1. non-crystalline Ga-Zn oxide of metal composition Ga:Zn = 1:5, O atom (bonded to 1 Ga and 3 Zn; 3.50 Å from the defect) at interstitial H (charge -1; as a hydroxyl; nearest metals Zn at 2.5 Å, Zn at 2.5 Å, Zn at 2.8 Å, Zn at 2.9 Å and Ga at 3.0 Å): r2SCAN (remark: such values missed their lab check; a learned potential made the glass; metals trap two of the electrons, and in HSE06 such forms are almost never as stable as charge +1; includes a lasting rearrangement of the glass) quadrupole coupling C_Q of ¹⁷O 2.98 MHz, field-gradient asymmetry η 0.54
2. non-crystalline In-Ga oxide of metal composition In:Ga = 1:2, O atom (bonded to 1 In and 2 Ga; 2.60 Å from the defect) at an O vacancy (charge +2; the missing O was bonded to 3 Ga; nearest metals Ga at 2.0 Å, Ga at 2.1 Å, Ga at 2.2 Å, In at 3.2 Å and Ga at 3.7 Å): HSE06 on r²SCAN geometries (remark: such values missed their lab check; a learned potential made the glass; includes a lasting rearrangement of the glass) quadrupole coupling C_Q of ¹⁷O 5.65 MHz